First-principles data

HSE12s run on GaAl5Ag12 in P-62m, hexagonal (remark: doubtful: it includes the strain energy of another functional's geometry) finished: alloy formation enthalpy from the P-62m parent compounds Ag2Al and Ag2Ga = 1.105 meV atom⁻¹